First-principles data

formula; space group; theory; ΔH_mix relative to Li2MgCdBi2 (P-4m2) and Li2MgCdSb2 (P-4m2) [meV atom⁻¹]
Li2MgCdBiSb; Pmm2, orthorhombic; r²SCAN0; 2.139